At the r2SCAN + SOC level, TlAgCaF$_{6}$ in P4$_{2}$nm shows a magnitude of the valence-band spin splitting of 6 meV and an energy separation of the spin-split conduction bands of 0.00 meV.
At the r2SCAN meta-GGA level, Ni$_{7}$AlGe$_{2}$ in I4/mmm shows a Ge 4p orbital occupancy per atom of 3.2 and an E$_{F}$-referenced center of mass of the occupied Ge 4p partial DOS of -4.25 eV.
According to r2SCAN meta-GGA, Fe$_{3}$Ir in Immm has an interband contribution to ε$_{2}$ at 0.5 eV of 52, an interband contribution to ε$_{2}$ at 0.75 eV of 43, an interband contribution to ε$_{2}$ at 1 eV of 35, an interband contribution to ε$_{2}$ at 1.25 eV of 32, an interband contribution to ε$_{2}$ at 1.5 eV of 27 and an interband contribution to ε$_{2}$ at 2 eV of 21.
At the r2SCAN meta-GGA level, Ti2MoGa3 in Cmmm shows an average QTAIM charge of Ti of 1.17 e, an average QTAIM charge of Mo of -0.33 e and an average QTAIM charge of Ga of -0.67 e.
According to r2SCAN+rVV10, K$_{2}$TeCl$_{5}$ in Cmcm has a closest Te–Cl contact distance of 2.50 Å and a closest K–Cl contact distance of 3.05 Å.
At the r2SCAN+U level, Tl$_{2}$PuBr$_{2}$Cl$_{4}$ in C2/m shows a V$_{zz}$ at the Cl nucleus of 3.26 ×10²¹ V/m², a quadrupole asymmetry parameter for chlorine of 0.08, a magnitude of e²qQ/h at the Cl site of 6.44 MHz and a highest ν$_{NQR}$(Cl) of 3.22 MHz.
According to r2SCAN+U+rVV10, Rb$_{3}$CrCl$_{7}$ in P4/mbm has a closest Cr–Cl contact distance of 2.30 Å and a closest Rb–Cl contact distance of 3.25 Å.
According to r2SCAN+rVV10, CsKTiS$_{3}$ in C2/c has an E_above_hull of 32 meV per atom, a cohesive energy of 4.24 eV per atom and a ρ$_{calc}$ of 3.05 g/cm3.